DFT results

La2Sb2O7 (space group P1)
functional: HSE
theoretical electronic band gap: 3.03 eV

La2RuSi (space group Amm2)
functional: HSE
theoretical electronic band gap: 0.00 eV

tetragonal Fr₂NiBr₅ (space group I4mm)
functional: HSE
theoretical electronic band gap: 0.88 eV

monoclinic SrCoRuO₅ (space group C2/c)
functional: HSE
theoretical electronic band gap: 1.59 eV